First-principles data

1. rearranged AlOCl₂⁺ → AlCl₂⁺ + O (gas phase): ωB97M-V//ωB97X-D3(BJ) (remark: not checked against measurements) ΔE$_{diss}$(0 K) 2.15 eV
2. gas-phase dissociation Zn(NiPr2)⁺ → Zn + NiPr2⁺ (rearranged): ωB97M-V//ωB97X-D3(BJ) (remark: not checked against measurements; a ground state's spin is unsure; the ion is at best metastable) ΔE$_{diss}$(0 K) -1.43 eV
3. gas-phase reaction SiCl(NH$_{3}$)⁻ (weakly bound complex) → SiCl⁻ + NH$_{3}$: ωB97M-V//ωB97X-D3(BJ) (remark: not checked against measurements) ΔE$_{diss}$(0 K) 0.22 eV
4. the gas-phase dissociation Mo(iPrCp)2H⁻ → Mo(iPrCp)2 + H⁻: ωB97M-V//ωB97X-D3(BJ) (remark: not checked against measurements) ΔE$_{diss}$(0 K) 2.55 eV
5. the gas-phase dissociation Ti(allyl)Cl3⁺ (rearranged) → TiCl3 + allyl⁺: ωB97M-V//ωB97X-D3(BJ) (remark: not checked against measurements) ΔE$_{diss}$(0 K) 1.16 eV
6. the gas-phase dissociation tBuF⁺ → CH3CFCH3⁺ + CH3, parent molecule: tert-butyl fluoride: ωB97M-V//ωB97X-D3(BJ) (remark: not checked against measurements) ΔE$_{diss}$(0 K) 0.42 eV
7. gas-phase reaction SbH$_{3}$⁻ → SbH$_{2}$⁻ + H: ωB97M-V//ωB97X-D3(BJ) (remark: not checked against measurements; the ion is at best metastable) ΔE$_{diss}$(0 K) 0.80 eV
8. Br loss from CoBr(CO)$_{3}$⁺ to give Co(CO)$_{3}$⁺ in the gas phase: ωB97M-V//ωB97X-D3(BJ) (remark: not checked against measurements; a ground state's spin is unsure) ΔE$_{diss}$(0 K) 1.51 eV
9. the gas-phase dissociation TeMe(SH)⁻ → Te(SH)⁻ + CH3: ωB97M-V//ωB97X-D3(BJ) (remark: not checked against measurements) ΔE$_{diss}$(0 K) 0.98 eV
10. gas-phase dissociation HfCl3(OMe)⁺ → HfCl3⁺ + OCH3: ωB97M-V//ωB97X-D3(BJ) (remark: not checked against measurements) ΔE$_{diss}$(0 K) 2.50 eV
11. F loss from MnF$_{3}$⁺ to give MnF$_{2}$⁺ in the gas phase: ωB97M-V//ωB97X-D3(BJ) (remark: not checked against measurements) ΔE$_{diss}$(0 K) 2.35 eV
12. fragmentation [TaCl]⁺ → [Ta]⁺ + Cl (gas phase): ωB97M-V//ωB97X-D3(BJ) (remark: not checked against measurements; includes a large, rough spin-orbit shift; an atom's spin-orbit lowering may be too small) ΔE$_{diss}$(0 K) 4.38 eV